Calculated properties

| Formula | Case | Functional | Remark | Ti 2p3/2 binding energy shift relative to the substrate peak [eV] | Ti 2p3/2 initial-state shift vs. the substrate line [eV] | Ti 2p3/2 XPS shift due to final-state effects, measured from the substrate's own peak [eV] |
|---|---|---|---|---|---|---|
| TiN(111) with a complete NH monolayer at the would-be N positions | surface Ti atom (bonded to 3 N, and to F of the adsorbate; 0.7 Å above the adsorbate-free surface's top heavy atom) beside reacted NF3 (split into F2HN (with H from the slab, with no bond to the surface) and F (on Ti)), adsorbed at an areal density of 1.08/nm² | r²SCAN ΔSCF on r²SCAN+rVV10 geometries | its lab check passed, but had no case like this; an idealized termination; other products may be lower | 1.01 | 0.33 | 0.68 |
| bare anatase TiO2(101) | surface Ti atom (bonded to 5 O, and to Cl of the adsorbate; 0.7 Å below the adsorbate-free surface's top heavy atom; one of 2 alike) beside intact adsorbed AlCl3, coverage 0.86 per nm² | r²SCAN ΔSCF on r²SCAN+rVV10 geometries | its lab check passed, but had no case like this; less sure for a transition metal in a compound | -0.05 | -0.20 | 0.15 |